Calculated properties

Within r2SCAN+rVV10, the band of the bend of OH bonded to two Hf (the 3rd highest in wavenumber of 3 such; 3 modes per cell) at the reacting site before the step O-H* + MoO2Cl2 → O-MoO2Cl* + HCl on hydroxylated monoclinic HfO2(001), with 7.6 bridging OH per nm² (1.1 nm² cell) (remark: such values missed their lab check in r2SCAN+rVV10; less sure, as it couples to atoms that were held) is found to have a harmonic wavenumber of the band's lowest mode of 626 cm-1 and a harmonic wavenumber of the band's highest mode of 645 cm-1.